A surface Ir atom (bonded to O and 9 Ir, and to In of the adsorbate; 1.2 Å below the adsorbate-free surface's top heavy atom; one of 3 alike) beside intact adsorbed InCl3 on Ir(111), with a quarter layer of O in fcc hollows (2×2) (coverage 0.98 per nm²) was studied in r²SCAN+rVV10 (remark: partly dissociated, with a bond stretched by over 18%), where its bond length Ir-O equals 2.05 Å, its shortest bond length Ir-Ir equals 2.63 Å, its longest bond length Ir-Ir equals 2.81 Å and its bond length Ir-In (to the adsorbate) equals 2.89 Å.